Calculated properties

* monoclinic CuGa2Te4 in #5: r2SCAN+rVV10 mean density of states in a window of roughly ±0.4 eV centred on E_F 0.500 states/eV per atom, ΔE vs. I-42m order -0.861 meV atom⁻¹
* tetragonal MnCu7 in #139, on the lattice of MnPt7: DFT-r2SCAN mean density of states in a window of roughly ±0.4 eV centred on E_F 0.361 states/eV per atom, maximum spin magnetic moment on a single atom 4.225 Bohr magnetons
* tetragonal TiCo5Al4 in #123: SevenNet-l3i5 (machine-learned potential) enthalpy of formation -0.62 eV per atom
* rhombohedral Sr2CuO2I in #166: DFT-PBEsol bulk modulus 50 GPa
* trigonal Hg5CdS3Se3 in #156: DFT-PBEsol volume 27.1 Å³/atom
* orthorhombic IrRh3Al12 in #44, +1.8% shear strain between [100] and [001]: BEEF-vdW mean density of states in a window of roughly ±0.4 eV centred on E_F 0.225 states/eV per atom, strain energy per atom 0.418 meV atom⁻¹, stress in shear 0.523 GPa
* hexagonal Fe3GaC2 in #194: DFT-HSE06 calculated electronic band gap 0.00 eV
* Nb3Co4Ag in P3m1: PET-OMat-S (machine-learned potential) enthalpy of formation 0.30 eV per atom
* Cu10AlCo in P-62m: DFT-PBEsol enthalpy of formation 0.00 eV per atom
* trigonal barium disilicide, -1.5% biaxial strain in the (11-20) plane: DFT-r2SCAN mean density of states in a window of roughly ±0.2 eV centred on E_F 0.307 states/eV per atom, mean magnitude of the group velocity on the Fermi surface 5.842 10⁵ m/s, strain energy per atom 4.320 meV atom⁻¹, direction-averaged in-plane stress σ_ip (positive for tension) -1.800 GPa
* monoclinic CsKLaBiTe4 in #10: DFT-HSE06 calculated electronic band gap 1.98 eV
* orthorhombic Fe5Al6 in #71: PBEsol+DMFT largest long-lived d-shell local moment in the paramagnetic state 1.630 Bohr magnetons, max. instantaneous d moment 2.133 Bohr magnetons